Q: What does r²SCAN give for ZrTa2SnC2 [P-6m2]?
A: The elongation of the equilibrium shape is 1, the share of the equilibrium shape on its main form of face is 72 % and the mean surface energy of the equilibrium shape is 0.97 J/m².